Computed values

Formula & Space group & Theory & Result \\
\hline
BaClI & Pnma, #62 & r²SCAN & theoretical band gap 4.16 eV \\
NaCaNi2N2 & P-4m2 & r²SCAN & volume 14.4 Å³/atom \\
Nb2Ni & I4/mcm & r²SCAN & energy of formation -0.17 eV/atom \\
HfMoTa & Imma, #74 & GGA-PBEsol & logarithmic mean energy of the phonons that couple 14.5 meV; London penetration depth without defects 51 nm; coherence length without defects 832 nm; product of λ and the phonons' mean square energy 123 meV²; depairing current density without defects 5 MA/cm² \\
K$_4$LiNb$_3$O$_{10}$ & P6$_3$mc, #186 & r²SCAN & energy of formation -2.60 eV/atom \\
Cl$_2$O$_2$W & Cc, #9 & r²SCAN+D4 & net moment 0.00 μB/atom \\
NPdZr$_2$ & Cmcm, #63 & r²SCAN & net moment 0.00 μB/atom \\
HLiO & P4/nmm, #129 & the Bethe-Salpeter equation (on r²SCAN's bands) & total oscillator strength of the first bright exciton 4.70 per nm³; height of the lowest singlet exciton above the lowest triplet 271.7 meV; binding energy of the lowest singlet exciton by the Bethe-Salpeter equation 1.537 eV; height of the first bright exciton above the lowest singlet 0.000 meV \\
CaIrSb & F-43m & GGA-PBEsol & net moment 0.00 μB/atom \\
CaGeLi$_2$O$_4$ & Pmn2$_1$, #31 & r²SCAN & electronic permittivity 3.01; lowest optical vibration at Γ 105 cm⁻¹; highest vibration at Γ, with the longitudinal shift 851 cm⁻¹; mean frequency of the polar vibrations 197 cm⁻¹ \\
BaN2 & C2/m & r²SCAN+D3 & largest atomic moment 0.30 μB; magnetisation 0.00 T; lead of parallel spins over the best other order -43 meV per magnetic atom \\
Na$_2$Se$_2$Zn & Ibam, #72 & r²SCAN+rVV10 & volume 23.1 Å³/atom \\